Simulation summary

Be2TeO [Cmmm]
functional: GGA-PBEsol
reflectance at 589 nm: 22.17 %
RI at 589 nm: 2.779
Im(ñ) at 589 nm: 0.045
RI at 193 nm: 2.317
Im(ñ) at 193 nm: 2.022

P3O4Br [P4/mmm]
functional: r2SCAN meta-GGA
reflectance at 589 nm: 35.80 %
RI at 589 nm: 3.747
Im(ñ) at 589 nm: 0.901
RI at 193 nm: 1.983
Im(ñ) at 193 nm: 2.022

B5N3As2 [Imm2], using the B5N3P2 cell parameters
functional: mBEEF
reflectance at 589 nm: 20.45 %
Im(ñ) at 589 nm: 0.066
RI at 193 nm: 3.377
Im(ñ) at 193 nm: 1.256

SnCdSe2 [Pmmn], using the SnZnSe2 cell parameters
functional: r2SCAN+rVV10
reflectance at 589 nm: 43.89 %
RI at 589 nm: 3.971
RI at 193 nm: 1.632
Im(ñ) at 193 nm: 2.104

CaMg2NBi [P4/mmm]
functional: DFT-LDA
reflectance at 589 nm: 42.72 %
RI at 589 nm: 4.251
Im(ñ) at 589 nm: 1.452
RI at 193 nm: 1.199
Im(ñ) at 193 nm: 2.181

Mg2AlNbO6 [Fm-3m]
functional: G0W0+BSE
reflectance at 589 nm: 12.87 %
RI at 589 nm: 2.119

VCu2Al [Fm-3m]
functional: r2SCAN meta-GGA
reflectance at 589 nm: 45.58 %
RI at 193 nm: 1.478
Im(ñ) at 193 nm: 2.737

sodium peroxide [P42/mnm]
functional: GGA-PBEsol
reflectance at 589 nm: 6.694 %
RI at 589 nm: 1.698
Im(ñ) at 589 nm: 0.007
RI at 193 nm: 1.708
Im(ñ) at 193 nm: 0.496

SnSe2 [P63/mmc]
functional: r2SCAN+D3(BJ)
reflectance at 589 nm: 35.60 %
RI at 589 nm: 2.737
RI at 193 nm: 1.161
Im(ñ) at 193 nm: 2.819
measured: SnSe2 (P-3m1): refractive index 2.88 (at 589 nm, least principal value)

Rb2NaAlCl6 [Fm-3m]
functional: TASK
reflectance at 589 nm: 4.872 %
RI at 589 nm: 1.567
Im(ñ) at 589 nm: 0.000
RI at 193 nm: 1.710
Im(ñ) at 193 nm: 0.000

SrMg2Bi2 [I4/mmm]
functional: PBEsol+D3(BJ)
reflectance at 589 nm: 50.15 %
RI at 589 nm: 4.783
Im(ñ) at 589 nm: 2.221
RI at 193 nm: 0.632
Im(ñ) at 193 nm: 2.031

LiBa2NS [P4/mmm]
functional: WC
reflectance at 589 nm: 21.46 %
RI at 589 nm: 2.658
Im(ñ) at 589 nm: 0.394
RI at 193 nm: 1.875
Im(ñ) at 193 nm: 1.861